formula	system	method	remark	stable charge across the gap of amorphous InGaZn4O7 [e]
lithium interstitial near the heterointerface of an amorphous Al2O3 film on amorphous InGaZn4O7	1.3 Å into the amorphous Al2O3 from interface 1, bonded to 4 O at charge +1	TASK	one site in one model; shallow levels aren't counted	1